Simulation summary

With LDA, we obtain for Au3 Cu1 In1 in No. 14 a density of states within about 0.4 eV of the Fermi level of 0.271 states/eV per atom.
Calculations on La1 Si2 Y1 in No. 38 with LDA yield a density of states within about 0.4 eV of the Fermi level of 0.641 states/eV per atom and an energy of mixing from LaSi and YSi in the Cmcm structure of 45.30 meV/atom.
With r2SCAN, we obtain for the (001) surface of Ba1 Ir1 P1 in No. 64 (7.7 Å thick film) a mean distance to the nearest neighbour of 2.564 Å, a distance between the film's outermost nuclei of 6.449 Å and a shortest distance between two atoms of 2.163 Å.
Calculations on the (100) surface of Ca1 Co1 Ge2 Mn1 in No. 119 (3.9 Å thick film) with HSEsol yield a density of states within about 0.2 eV of the Fermi level of 0.257 states/eV per atom, a spin polarisation near the Fermi level of 79.48 % and a largest spin moment on one atom of 4.060 μB.